Simulation summary

According to rev-vdW-DF2, dissociation of adsorbed CH3F into CH3* and F* on Si-terminated NbSi2(10-12) (remark: a structure isn't fully relaxed) has a breaking C-F bond distance at the TS of 1.92 Å, a ν‡ (magnitude of the imaginary frequency, fixed slab) of 306 cm^-1, a net Bader charge of the adsorbate at the transition state of -0.48 e and a zero-point energy contribution to the forward activation barrier of -0.11 eV.
According to rev-vdW-DF2, the reaction CH3F* → CH3* + F* on Si-terminated IrSi(011) (axes b < a < c) (remark: a structure isn't fully relaxed) has a breaking C-F bond distance at the TS of 1.93 Å, a ν‡ (magnitude of the imaginary frequency, fixed slab) of 330 cm^-1, a net Bader charge of the adsorbate at the transition state of -0.44 e and a zero-point energy contribution to the forward activation barrier of -0.10 eV.
At the rev-vdW-DF2 level, CF2O* → CFO* + F* on Rh(211) shows a breaking C-F bond distance at the TS of 1.64 Å, a ν‡ (magnitude of the imaginary frequency, fixed slab) of 207 cm^-1, a net Bader charge of the adsorbate at the transition state of -0.72 e and a zero-point energy contribution to the forward activation barrier of -0.04 eV.